Computed values

the reaction SiO* → O* + Si* on Mo(110) precovered with 16.9 Si per nm², 1.12 nm² cell / r2SCAN+rVV10//rev-vdW-DF2 (remark: the same calculation in rev-vdW-DF2 missed its lab check on clean surfaces' barriers; the barrier may be too high, as the path starts above the reactants' lowest state) / activation energy (E$_a$) relative to the adsorbed reactant state 0.70 eV / transition-state energy relative to the gas-phase reactant -1.53 eV / change in apparent activation energy relative to the clean surface, both measured from the gas phase 2.15 eV
HF* → F* + H* on CO-precovered Ru(0001) (3.9 CO/nm²), simulation cell of 1.02 nm² in the surface plane / RPBE//rev-vdW-DF2 (remark: the reactant is unbound in this method, so this means little) / activation energy (E$_a$) relative to the adsorbed reactant state 0.45 eV